AM05 predicts that Hf8TeSeS2 (Imm2) (remark: doubtful: it includes the strain energy of another functional's geometry) has an excess enthalpy over a mechanical mixture of P-6m2 Hf4SeS and P-6m2 Hf4TeS of 13.74 meV/atom.